Calculated properties

Q: What does DFT (r2SCAN) give for Ti4C2TeSe [P-6m2]?
A: The Hill-averaged shear modulus G_H is 112.0 GPa, the Young's modulus (Voigt–Reuss–Hill average) is 272.1 GPa, the second-order elastic constant C11 is 301.0 GPa, the second-order elastic constant C12 is 88.80 GPa, the second-order elastic constant C13 is 86.93 GPa and the second-order elastic constant C33 is 299.6 GPa.

Task: estimate the PBEsol+SOC result for CoPtNi2Al4 [I4mm].
Answer: theoretical electronic band gap 0.00 eV

Q: What does PBEsol+D3(BJ) give for NaAg2AlF6 [Fm-3m] (at 4.5 GPa)?
A: The effective mass of electrons is 0.45 m_0.

Task: estimate the WC result for Cu5PtNi2 [I4/mmm].
Answer: density of states within about 0.2 eV of the Fermi energy 0.831 states/eV per atom

Q: What does DFT (PBEsol) give for AgBiS [P1] (at 2 GPa)?
A: The cell volume per atom is 23.9 Å³/atom.

Task: estimate the mBEEF result for Ba2AlNbO6 [Fm-3m] (remark: doubtful: it includes the strain energy of another functional's geometry).
Answer: formation energy from the elements -3.22 eV per atom

Q: What does GW (G0W0 from r2SCAN) give for W2MoSe3STe2 [P1] (17% unlike-species pairs, Cm ordering)?
A: The theoretical electronic band gap is 1.37 eV.

Task: estimate the OFR2 result for Co2B [Fddd] (remark: doubtful: it includes the strain energy of another functional's geometry).
Answer: energy difference ΔE with respect to the I4/mcm phase 2.46 meV/atom

Q: What does PBEsol+DMFT give for delafossite PdCoO2 [R-3m] (+1.5% shear strain between [1-100] and [0001])?
A: The largest persistent d-electron local moment in the paramagnet is 0.123 μ_B, the largest instantaneous d-shell moment m_inst is 1.039 μ_B and the quasiparticle mass renormalisation is 1.230.

Q: What does DFT-LDA give for AgAu2InSn2 [P-4m2] (remark: doubtful: it includes the strain energy of another functional's geometry)?
A: The formation energy from the elements is -0.17 eV per atom.

Task: estimate the DFT-LDA result for PdAuCu3 [C2/c].
Answer: theoretical electronic band gap 0.00 eV

Task: estimate the HSE06+D3(BJ) result for Ge2S2SeTe [Pm] (under biaxial strain of +1% in the (100) plane).
Answer: theoretical electronic band gap 0.00 eV